{"compound": "clean ruthenium (0001) surface", "system": "reaction WF5* → WF4* + F* (further dissociation; following WF6 → WF5* + F*; the grafted W is bonded to three Ru of the surface), 1.01 nm² surface cell", "method": "RPBE//r2SCAN+rVV10", "remark": "not checked against measurements", "ΔE_rxn [eV]": -0.48}
{"compound": "amorphous InGaZnO4", "system": "Zn atom (neighbours O at 1.94, 1.95, 1.95 and 2.22 Å; nearest metal In at 2.92 Å; 4.21 Å from the defect) at an O vacancy (charge +1; the missing O was bonded to 2 Ga and 2 Zn; nearest metals Ga at 1.6 Å, Zn at 1.9 Å, Zn at 2.4 Å, Ga at 2.4 Å and Zn at 3.5 Å)", "method": "LAK on r2SCAN geometries", "remark": "a learned potential made the glass; this form is never the stable one in HSE06", "spin-up minus spin-down s-electron count in the atomic PAW sphere [electrons]": 0.002, "p-electron spin moment of the atom within its PAW sphere [electrons]": 0.003, "l = 2 spin population in the atom's PAW augmentation sphere [electrons]": 0.001}
{"compound": "interstitial O in a stack of amorphous Al2O3 between TaN(001) electrodes", "system": "1.9 Å from the electrode's outer plane at interface 1, 8.0×10¹³ per cm²", "method": "HSE06", "remark": "one site in one model", "number of electrons the electrode gains from the defect, from Bader analysis": -1.21, "Bader charge of the O atom [e]": -1.57}
{"compound": "α-AlF₃ (011̄2) surface with one additional AlF₃ unit on it", "system": "ligand transfer F* + SiBr4 → Br* + SiFBr3, which hands Br to the added Al atom (originally bonded to 5 F), 1.92 nm² surface cell", "method": "RPBE//r2SCAN+rVV10", "remark": "not checked against measurements; the product has a lower form", "ΔEr from isolated reactants to desorbed products [eV]": -0.13, "product desorption energy [eV]": -0.63}
{"compound": "Si(111) with a monolayer of H (one on each outermost Si atom)", "system": "etch step (*Si)3Si• + SF6(g) → (*Si)3SiF + SF5(g) (the dangling bond taking F from SF6), 1.15 nm² surface cell", "method": "rev-vdW-DF2//r2SCAN+rVV10", "remark": "not checked against measurements", "E_ads = E(surface + reactant) − E(surface) − E(reactant) [eV]": -0.18, "relative energy of the separated products (separated reactants = 0) [eV]": -1.65, "relative energy of the adsorbed product state (separated reactants = 0) [eV]": -1.94, "desorption energy of the gas-phase product [eV]": 0.28}
{"compound": "NbAl3", "space_group": "I4/mmm", "system": "D022 structure, in tension along [110], other stresses relaxed", "method": "r2SCAN", "Nb-Al bond length (most elongated bond of this type) under a tensile strain of 0% [Å]": 2.710, "Nb-Al bond length (most elongated bond of this type) under a tensile strain of 1% [Å]": 2.737, "Nb-Al bond length (most elongated bond of this type) under a tensile strain of 2.5% [Å]": 2.777, "Nb-Al bond length (most elongated bond of this type) under a tensile strain of 5% [Å]": 2.845, "Nb-Al bond length (most elongated bond of this type) under a tensile strain of 7.5% [Å]": 2.913, "Nb-Al bond length (most elongated bond of this type) under a tensile strain of 10% [Å]": 2.981}
{"compound": "near-interface O vacancy in HfO₂/SiO₂/strained Si₀.₇₅Ge₀.₂₅(001) (in-plane lattice constant of Si)", "system": "0.1 Å into the amorphous SiO2 from interface 1, the upper (001) face of Si0.75Ge0.25 against SiO2, at a site bonded to 2 Si", "method": "HSE06", "remark": "one site in one model; one charge is only metastable; this method missed its lab check", "thermodynamic charge-state transition energy (0/-1) from the valence band top of Si₀.₇₅Ge₀.₂₅ [eV]": 2.83, "thermodynamic transition level (0/-1), energy below the conduction band edge of Si₀.₇₅Ge₀.₂₅ [eV]": -1.91, "0/-1 CTL referenced to the VBM of amorphous SiO₂ [eV]": 7.04, "depth of the (0/-1) defect level below the conduction band edge of amorphous SiO₂ [eV]": 0.44, "0/-1 CTL referenced to the VBM of amorphous HfO₂ [eV]": 6.28, "depth of the (0/-1) defect level below the conduction band edge of amorphous HfO₂ [eV]": -0.72}
{"compound": "an isolated pair of neutral Zn and Au atoms", "system": "lowest electronic state found, relative to the separate atoms", "method": "scalar-relativistic CCSD(T)", "remark": "not checked against measurements", "E_int at R = 0.9 Å [eV]": 298.4, "E_int at R = 1 Å [eV]": 187.8, "E_int at R = 1.1 Å [eV]": 120.1, "E_int at R = 1.2 Å [eV]": 76.28, "E_int at R = 1.3 Å [eV]": 48.15, "E_int at R = 1.4 Å [eV]": 30.16}
{"compound": "gaseous Cu(SiH3)(vtms)", "system": "vtms: vinyltrimethylsilane, SiC5H12", "method": "ωB97X-D3(BJ)", "net dipole moment [D]": 6.25}
{"compound": "a 6-atom Fe cluster on graphene", "system": "unreacted with the surface", "method": "rev-vdW-DF2", "remark": "the same calculation in r2SCAN+rVV10 missed its lab check", "energy of the heaped or upright form less the flat-lying form [eV]": -2.08}
{"compound": "SiH3(NMe2) adsorbed on bare cubic TaN(100), distorted", "system": "molecularly adsorbed at 0.65 per nm²", "method": "vdW-DF2", "remark": "the thin slab distorts; the surface is metastable, as it has a lower form", "shortest Si_ads–N_surf bond distance [Å]": 1.77}
{"compound": "an O vacancy in amorphous In-Zn oxide (In:Zn = 1:2)", "system": "156-atom sample no. 2", "method": "DD-PBE0 + transition-state theory with r2SCAN prefactors", "remark": "a learned potential made the glass; not checked against measurements; corrected for the glass's own relaxation", "log₁₀ Dq (cm² s⁻¹), q = +2, at 100 °C": -16.1, "log₁₀ Dq (cm² s⁻¹), q = +2, at 200 °C": -12.8, "log₁₀ Dq (cm² s⁻¹), q = +2, at 300 °C": -10.6, "log₁₀ Dq (cm² s⁻¹), q = +2, at 400 °C": -9.2}
{"compound": "rutile TiO2 with 1 Pb for Ti and 1 O vacancy in 8 formula units", "system": "lowest arrangement found, stress-free, space group Cm, the ideal rutile cell's axes a ≤ b", "method": "PBEsol on r2SCAN+rVV10 geometries", "remark": "not checked against measurements; the rutile cell is partly reconstructed", "site-averaged aa component of the O Born effective charge tensor [e]": -2.84, "average O Born charge Z* parallel to b [e]": -2.84, "avg. O Born effective charge (BEC, cc component) [e]": -3.17}
{"compound": "rhombohedral LAO", "space_group": "R3̄c", "system": "interstitial hydrogen complexed with interstitial hydrogen, lowest-energy structure taken separately for each charge", "method": "DD-r2SCAN", "remark": "rough, as the host's stress is far from linear; not checked against measurements", "pressure coefficient of the (+2/0) charge transition level with respect to the valence band edge [meV/GPa]": 0, "pressure coefficient of the (+2/0) transition level relative to the conduction band, as depth below the CBM [meV/GPa]": -8}
{"compound": "aqueous-phase oxidation of the silicon–hydrogen bond in Si(OH)F₂-H by peroxyacetic acid", "system": "stepwise oxidation mechanism, 3 additional explicit waters, etchant concentration 1 mol/L", "method": "B3LYP-D4/C-PCM", "remark": "this method missed its lab check", "Gibbs free energy rise ΔG (25 °C, between the two barrier-defining points of ωB97M-V) [kJ/mol]": 71.2}
{"compound": "bilayer of WSSe (S-W-Se from the bottom) midway between AbA BaB and AbA CbC stacking", "system": "stacking listed bottom to top, anions in uppercase", "method": "optB86b-vdW", "remark": "not checked against measurements; sensitive to the choice of valence shells", "ΔE_tot w.r.t. AbA BaB stacking [meV per unit cell]": 22.90, "van der Waals gap (distance between facing atomic planes) [Å]": 3.270}
{"compound": "gaseous CH2ClBr⁺", "system": "doublet, cation of: bromochloromethane", "method": "ωB97X-D3(BJ)", "charge on the C atom from Hirshfeld population analysis (HPA) [e]": 0.04, "net charge on each H atom from Hirshfeld population analysis [e]": 0.12, "charge on the Cl atom from Hirshfeld population analysis (HPA) [e]": 0.27, "charge on the Br atom from Hirshfeld population analysis (HPA) [e]": 0.45, "Hirshfeld spin population on the C atom": 0.02, "Hirshfeld Nα − Nβ for each H atom": 0.00}
{"compound": "gas-phase electron-impact dissociative ionization e + ReBr₃ → ReBr₂⁺ + Br + 2e", "method": "B2GP-PLYP-D3(BJ)//ωB97X-D3(BJ)", "remark": "not checked against measurements", "thermodynamic threshold energy at 0 K [eV]": 11.42}
{"compound": "gas-phase dissociative electron attachment e⁻ + InH2(SiMe3) → InH(SiMe3)⁻ + H", "method": "CCSD(T)//ωB97X-D3(BJ)", "remark": "not checked against measurements", "thermodynamic threshold energy at 0 K [eV]": 1.48}
{"compound": "Al (fcc) STGB Σ13 [1̄11] (431)", "method": "LAK + Landauer transport", "remark": "the same calculation in r2SCAN missed its lab check", "RA product [fΩ m²]": 0.383, "mean electron reflection probability [%]": 34.2, "G/A (Landauer) [×10¹⁵ S/m²]": 0.8928}
{"compound": "W(110) (clean surface)", "system": "reaction EtOH → C2H5O* + H* (by C-H scission; EtOH = ethanol), 1.13 nm² periodic slab, gas held at 10 Pa", "method": "transition-state theory on rev-vdW-DF2//r2SCAN+rVV10", "remark": "this method missed its lab check on sticking probabilities; with estimated vibrations", "lg(k/s⁻¹) for the reaction starting from the adsorbed state, 250 °C": 7.5}
{"compound": "borosilicate glass (4 B : 15 Si) with a single Al interstitial", "system": "q = +2 e, Fermi level in mid-gap, arithmetic mean over the global-minimum sites of the cells", "method": "r2SCAN+rVV10 on r2SCAN geometries", "remark": "not checked against measurements; the glass is a bond-switching model", "formation energy in the Al-rich limit (bulk Al reference) [eV]": 3.06, "dissolution energy with respect to a free Al atom [eV]": -0.68}
{"compound": "Gd-doped antipolar orthorhombic Pbca Hf₀.₅Zr₀.₅O₂ with 18.8% Gd on the cation sites and 4.69% charge-compensating O vacancies on the O sites", "system": "zero external stress, random alloy modelled by one Hf₁₃Zr₁₃Gd₆O₆₁ SQS", "method": "PBEsol", "remark": "not checked against measurements; the polar phase is strongly distorted; a more distorted form of the stress-free polar phase is lower; the antipolar phase is strongly distorted; a more distorted form of the stress-free antipolar phase is lower", "energy relative to the polar o-phase (Pca2_1) [meV per formula unit]": -25.8}
{"compound": "amorphous WO₃ with an OH density of 4.1 nm⁻², as a model of native W oxide", "system": "reaction MoO2(acac)2 → MoO2(acac)* + acac* (MoO2(acac)2 = bis(acetylacetonato)dioxomolybdenum), 1.46 nm² supercell", "method": "r2SCAN+rVV10", "remark": "this method missed its lab check on barriers; from a constrained structure, not a true saddle; one patch of a glass that a learned potential made", "energy barrier with respect to the adsorbed state [eV]": 1.66, "transition-state energy referenced to the reactants at infinite separation [eV]": 0.15}
{"compound": "single interstitial V atom in a-SiO₂", "system": "average of the lowest-energy sites of the cells", "method": "r2SCAN", "remark": "not checked against measurements; a learned potential made the glass", "(3+/2+) triple donor level above the valence band [eV]": 0.01, "(2+/+) double donor level above the valence band [eV]": 3.12, "(+/0) donor level above the valence band [eV]": 3.89}
{"compound": "gas-phase electron-impact dissociative ionization e + YCl₃ → YCl₂⁺ + Cl + 2e", "method": "B2GP-PLYP-D3(BJ)//ωB97X-D3(BJ)", "remark": "not checked against measurements", "thermodynamic threshold energy at 0 K [eV]": 11.86}
{"compound": "pair of neutral Ne and K atoms in vacuum", "system": "pair energy minus the sum of the isolated-atom energies, lowest state found", "method": "scalar-relativistic r2SCAN", "remark": "not checked against measurements", "E_int at R = 0.125 Å [eV]": 9671.2, "E_int at R = 0.15 Å [eV]": 7105.0, "E_int at R = 0.2 Å [eV]": 4147.0, "E_int at R = 0.25 Å [eV]": 2602.4, "E_int at R = 0.3 Å [eV]": 1739.8, "E_int at R = 0.35 Å [eV]": 1231.1}
{"compound": "Si (Fd-3m) doped with 1.85 at.% substitutional Al (9.2×10²⁰ cm⁻³)", "system": "periodically repeated neutral dopants, lattice constants fixed at the undoped r2SCAN values, no SOC", "method": "TASK on r2SCAN geometries", "remark": "not checked against measurements", "ΔE_VBM (doped minus undoped, host cores aligned) [eV]": 0.176, "Bloch character retained by the valence band edge [%]": 90, "Al-projected weight of the valence-band edge [%]": 4.4, "CBM energy of the doped crystal relative to the pristine CBM, after alignment at the host cores [eV]": 0.071, "retained spectral weight at the conduction band minimum (CBM) [%]": 98, "Al character at the bottom of the conduction band [%]": 1.2}
{"compound": "amorphous In-Ga-Zn-O (In:Ga:Zn = 2:1:3)", "system": "O atom (bonded to 1 In, 1 Ga and 1 Zn; 3.39 Å from the defect) at interstitial H (charge -1; as H on metal; nearest metals Zn at 1.6 Å, Zn at 1.7 Å, In at 2.9 Å, In at 3.1 Å and Zn at 3.3 Å)", "method": "LAK on r2SCAN geometries", "remark": "such values missed their lab check; a learned potential made the glass; usually not the lowest form at this charge", "¹⁷O quadrupole coupling constant (C_Q) [MHz]": 3.59}
{"compound": "bare C54-TiSi2(001)", "system": "ethanol adsorbed, 1.57 nm² cell", "method": "optB88-vdW//r2SCAN+rVV10", "remark": "not checked against measurements; the slab has a lower form", "adsorption energy of the intact molecule, negative when bound [eV]": -1.20}
{"compound": "Si substituting for Sc at the coincidence interface of Al3Sc(111) with Ru(0001)", "system": "one solute atom per 0.87 nm², matched at 3:13 surface cells, rotated by 16.1°, Ru strained by 2.7% and 2.7%", "method": "PBEsol", "remark": "the same calculation in r2SCAN missed its lab check; an idealized interface, with no sites tried inside the Ru; the conductor would break within itself first", "ΔW_sep per solute atom (Rice-Wang), solute on the Ru fracture surface, negative for embrittlement [eV]": -0.04}
{"compound": "pair of neutral Zn and La atoms in vacuum", "system": "lowest-energy electronic state found", "method": "scalar-relativistic r2SCAN", "energy difference ΔE between the second-lowest and lowest electronic configurations found at a separation of 0.4 Å [eV]": 0.53, "energy difference ΔE between the second-lowest and lowest electronic configurations found at a separation of 0.45 Å [eV]": 0.16, "energy difference ΔE between the second-lowest and lowest electronic configurations found at a separation of 0.5 Å [eV]": 0.88, "energy difference ΔE between the second-lowest and lowest electronic configurations found at a separation of 0.6 Å [eV]": 0.25, "energy difference ΔE between the second-lowest and lowest electronic configurations found at a separation of 0.7 Å [eV]": 0.07, "energy difference ΔE between the second-lowest and lowest electronic configurations found at a separation of 0.8 Å [eV]": 0.62}